α-cristobalite SiO2(101) surface with 2.4 OSi(CH3)3 and 2.4 OH groups per nm², surface C atom (bonded to 3 H, and to C of the adsorbate; 1.2 Å below the adsorbate-free surface's top heavy atom) beside reacted CF3COOH (turned into C3H4F3O2 (with CH3 from the slab, on Si)), coverage 0.61 per nm²
functional: HSE06 ΔSCF on r2SCAN+rVV10 geometries
remark: its lab check passed, but had no case like this; one of several forms of this termination; other products may be lower
core-level C 1s binding energy (from the vacuum level of the adsorbate-free surface, calibrated to one measured line): 289.65 eV

hydroxylated (0001) surface of α-Al2O3 with a bridging OH density of 15.3 nm⁻², C atom (in C4H12NSi; bonded to N and 3 C) of the adsorbed product of the step O-H* + SiH2(NHtBu)2 → O-SiH2(NHtBu)* + tBuNH2, coverage 0.73 per nm²
functional: r2SCAN ΔSCF on r2SCAN+rVV10 geometries
remark: its lab check passed, but had no case like this; the product may have lower forms
core-level C 1s binding energy (from the vacuum level of the adsorbate-free surface, calibrated to one measured line): 290.69 eV